DFT results

When the Cd_Co defect in Heusler NbCo2Al (space group Fm-3m, cubic) (25% Cd doping) is calculated with PBEsol+DMFT, the maximum PM-phase persistent d-shell moment is 0.743 μB and the largest instantaneous d-shell moment m_inst is 1.739 μB.